formula, symmetry, method, result
Sm3CBr5, P-1, r2SCAN+rVV10 shifted to the HSE06 gap, refractive index at long wavelengths 2.54; electronic permittivity 6.47; refractive index at 589 nm 2.77; birefringence at long wavelengths 0.143; birefringence at 589 nm 1.752; onset of direct absorption at 1 per μm 1.09 eV
F3Tl, #204, r2SCAN shifted to the HSE06 gap, refractive index at long wavelengths 1.59; electronic permittivity 2.54; refractive index at 589 nm 1.62; Abbe number 27; onset of direct absorption at 1 per μm 4.37 eV; calculated onset above band gap 1.08 eV
ErCoH6, R-3m, r2SCAN shifted to the HSE06 gap, refractive index at long wavelengths 2.51; electronic permittivity 6.31; refractive index at 589 nm 2.65; birefringence at long wavelengths 0.093; birefringence at 589 nm 0.115; onset of direct absorption at 1 per μm 3.44 eV
DyILi2O6, #148, r2SCAN shifted to the HSE06 gap, refractive index at long wavelengths 1.82; electronic permittivity 3.29; refractive index at 589 nm 1.84; birefringence at long wavelengths 0.024; birefringence at 589 nm 0.026; Abbe number 47
ordered Ba0.2Sr0.8S, #71, r2SCAN+rVV10 shifted to the HSE06 gap, refractive index at long wavelengths 2.08; electronic permittivity 4.33; refractive index at 589 nm 2.16; birefringence at long wavelengths 0.002; birefringence at 589 nm 0.002; Abbe number 18
BaCl4Pd, #60, r2SCAN+rVV10 shifted to the HSE06 gap, refractive index at long wavelengths 1.92; electronic permittivity 3.68; refractive index at 589 nm 1.98; birefringence at long wavelengths 0.243; birefringence at 589 nm 0.290; Abbe number 20
C14H10AgN5O3S2, P2/c, r2SCAN+rVV10 shifted to the HSE06 gap, refractive index at long wavelengths 1.96; electronic permittivity 3.82; refractive index at 589 nm 2.08; birefringence at long wavelengths 0.496; birefringence at 589 nm 0.650; Abbe number 7.7
Co2MnO6, #64, r2SCAN+U+rVV10 shifted to the HSE06 gap, refractive index at long wavelengths 2.72; electronic permittivity 7.38; refractive index at 589 nm 3.01; birefringence at long wavelengths 0.647; birefringence at 589 nm 0.798; onset of direct absorption at 1 per μm 2.54 eV
Fe2GaCl8, Cm, r2SCAN+U+rVV10 shifted to the HSE06 gap, refractive index at long wavelengths 1.93; electronic permittivity 3.72; refractive index at 589 nm 1.93; birefringence at long wavelengths 0.202; birefringence at 589 nm 0.102; onset of direct absorption at 1 per μm 1.52 eV
LiNbO3-type O3TiZn, -, r2SCAN shifted to the HSE06 gap, refractive index at long wavelengths 2.22; electronic permittivity 4.94; refractive index at 589 nm 2.29; birefringence at long wavelengths 0.114; birefringence at 589 nm 0.123; Abbe number 24
Br3Cd2Cl4Cs3, #71, r2SCAN+rVV10 shifted to the HSE06 gap, refractive index at long wavelengths 1.79; electronic permittivity 3.19; refractive index at 589 nm 1.83; birefringence at long wavelengths 0.032; birefringence at 589 nm 0.040; Abbe number 25
FInO4W, #12, r2SCAN shifted to the HSE06 gap, refractive index at long wavelengths 1.73; electronic permittivity 2.99; refractive index at 589 nm 1.75; birefringence at long wavelengths 0.030; birefringence at 589 nm 0.032; Abbe number 41